Simulation summary

Calculations on Mn on Ge's site in alpha-quartz GeO2 (P3121) with DFT-r2SCAN yield an on-site magnetic moment of Mn in the 0 charge state, integrated over the PAW sphere of 2.67 μB and an on-site magnetic moment of Mn in the -1 charge state, integrated over the PAW sphere of 3.59 μB.